DFT results

With DFT-HSE06, we obtain for Pt at a substitutional site adjacent to As at a substitutional site in Si (energetically preferred configuration in each charge state) (remark: the spin is unsure; it may have changed its form) a change in formation energy at -1% strain under uniaxial stress along [110] in the most favourable orientation (charge -1, Fermi level at the valence band top) of -200 meV.